Simulation summary

rhombohedral V₂Mo₂Al₃ (R-3m, No. 166); DFT-r2SCAN; mean Bader basin volume (V): 11.8 Å³; mean Bader basin volume (Mo): 21.4 Å³; mean Bader basin volume (Al): 11.6 Å³
monoclinic Na₂Ca₂US₆ (C2/m, No. 12); r2SCAN+rVV10; quadrupole coupling size (Ca): 1.11 MHz; highest NQR line (Ca): 0.236 MHz; field gradient Vzz (U): 5.64 ×10²¹ V/m²; field gradient's asymmetry (U): 0.16
tetragonal V₄WFe (P4/mmm, No. 123); DFT-r2SCAN; states at Fermi level with spin-orbit coupling: 0.69 per eV per atom; cohesive energy with spin-orbit coupling: 5.20 eV/atom
NpRu2RhB2 (Cmmm); DFT-r2SCAN; volume: 13.1 Å³ per atom